Computed values

Experimentally, unstrained SiO2 (amorphous) has a band gap of 8.9 eV (approximate). HSE06@PBE predicts that β-cristobalite silicon dioxide (Fd-3m) (+3.6% uniaxial strain along [001], other dimensions held) has a computed band gap E_g of 7.07 eV.
HSE06 predicts that FeAlNP (P3m1) (remark: not the ground state) has a net magnetic moment μ of 1.17 μB per atom.
CHGNet 0.3.0 (machine-learned potential) gives TaWCo6 (P4/mmm) (+1.6% biaxial strain in the (001) plane) a strain energy of 2.977 meV atom⁻¹ and a mean in-plane stress σ_∥ (positive = tensile) of 2.570 GPa.
WC predicts that Ag2Cu7Sn2In (P3m1) has a volume of 14.9 Å^3/atom.
MACE-MPA-0 (machine-learned potential) predicts that YIn2GaN4 (I4/mmm) has a volume of 12.8 Å^3/atom.
PBE+D3(BJ) predicts that ReSSe (P6_3mc) has a volume of 17.8 Å^3/atom.
PBE predicts that TaSiC2 (P3m1) (+0.75% shear strain between [11-20] and [1-100]) has a computed band gap E_g of 0.00 eV.
PBE gives Ga4P2AsSb (I-4) an orientationally averaged effective hole mass (harmonic average) of 0.158 mₑ.